First-principles data

When Al2CO [I-42d] is calculated with r2SCAN (remark: signs depend on the cell's orientation), the Pockels coefficient (r41) is -0.60 pm/V and the Pockels coefficient (r63) is -0.43 pm/V.

When chalcopyrite CuAlSe2 [I-42d] is calculated with r2SCAN (remark: signs depend on the cell's orientation), the Pockels coefficient (r41) is -0.74 pm/V and the Pockels coefficient (r63) is -0.62 pm/V.

When GaAl2N3 [Cc] is calculated with r2SCAN (remark: signs depend on the cell's orientation), the Pockels coefficient (r51) is 0.23 pm/V, the Pockels coefficient (r42) is 0.22 pm/V, the Pockels coefficient (r53) is -0.01 pm/V and the Pockels coefficient (r31) is 0.00 pm/V.

We ran r2SCAN on Ga2AlN3 [Imm2] (remark: signs depend on the cell's orientation) and found that its Pockels coefficient (r23) is -0.20 pm/V, its Pockels coefficient (r51) is 0.18 pm/V, its Pockels coefficient (r42) is -0.17 pm/V, its Pockels coefficient (r13) is 0.12 pm/V and its Pockels coefficient (r33) is -0.02 pm/V.

We ran r2SCAN on 19H-silicon carbide (remark: signs depend on the cell's orientation) and found that its Pockels coefficient (r51) is 0.29 pm/V, its Pockels coefficient (r13) is 0.28 pm/V, its Pockels coefficient (r33) is -0.18 pm/V and its Pockels coefficient (r22) is -0.07 pm/V.

We ran r2SCAN on MgAl2O4 (magnesium aluminum oxide) [P3m1] (remark: signs depend on the cell's orientation) and found that its Pockels coefficient (r33) is 0.11 pm/V, its Pockels coefficient (r22) is -0.09 pm/V, its Pockels coefficient (r51) is -0.08 pm/V and its Pockels coefficient (r13) is -0.03 pm/V.

When AlSbO4 (aluminum antimonate) [I41md] is calculated with r2SCAN (remark: signs depend on the cell's orientation), the Pockels coefficient (r33) is 0.10 pm/V.

When InAl3N4 [Cm] is calculated with r2SCAN (remark: signs depend on the cell's orientation), the Pockels coefficient (r62) is -0.45 pm/V, the Pockels coefficient (r23) is -0.45 pm/V, the Pockels coefficient (r42) is -0.32 pm/V and the Pockels coefficient (r31) is 0.26 pm/V.

We ran r2SCAN on BaSi7N10 [Pc] (remark: signs depend on the cell's orientation) and found that its Pockels coefficient (r53) is 0.19 pm/V.

When AlN (aluminum nitride) [R3m] is calculated with r2SCAN (remark: signs depend on the cell's orientation), the Pockels coefficient (r13) is 0.51 pm/V, the Pockels coefficient (r51) is 0.43 pm/V and the Pockels coefficient (r22) is -0.13 pm/V.

When Mg4Te3S [Pmn21] is calculated with r2SCAN and r2SCAN+rVV10 (remark: signs depend on the cell's orientation), the Pockels coefficient (r33) is -0.44 pm/V, the Pockels coefficient (r51) is -0.25 pm/V, the Pockels coefficient (r42) is -0.24 pm/V, the Pockels coefficient (r23) is -0.23 pm/V and the Pockels coefficient (r13) is -0.17 pm/V.

When BaSi6N8 [Imm2] is calculated with r2SCAN (remark: signs depend on the cell's orientation), the Pockels coefficient (r13) is -0.14 pm/V and the Pockels coefficient (r51) is 0.14 pm/V.

We ran r2SCAN on ScAl7N8 [Cm] (remark: signs depend on the cell's orientation) and found that its Pockels coefficient (r53) is 0.08 pm/V.

We ran r2SCAN on CuAlSeS [I212121] (remark: signs depend on the cell's orientation) and found that its Pockels coefficient (r41) is 0.40 pm/V, its Pockels coefficient (r52) is 0.39 pm/V and its Pockels coefficient (r63) is 0.33 pm/V.

We ran r2SCAN on AlPO4 (aluminum orthophosphate) [P21] (remark: signs depend on the cell's orientation) and found that its Pockels coefficient (r22) is 0.04 pm/V and its Pockels coefficient (r32) is -0.03 pm/V.

We ran r2SCAN on AgCuAl2S4 [I-42m] (remark: signs depend on the cell's orientation) and found that its Pockels coefficient (r63) is -0.40 pm/V and its Pockels coefficient (r41) is 0.08 pm/V.

We ran r2SCAN on Ca11Al14O32 [C2] (remark: signs depend on the cell's orientation) and found that its Pockels coefficient (r32) is 0.16 pm/V and its Pockels coefficient (r43) is 0.06 pm/V.

We ran r2SCAN and r2SCAN+rVV10 on SiNF [Pmn21] (remark: signs depend on the cell's orientation) and found that its Pockels coefficient (r33) is -0.54 pm/V.

We ran r2SCAN on wurtzite aluminum arsenide [P63mc] (remark: signs depend on the cell's orientation) and found that its Pockels coefficient (r33) is -0.75 pm/V, its Pockels coefficient (r51) is 0.45 pm/V and its Pockels coefficient (r13) is 0.41 pm/V.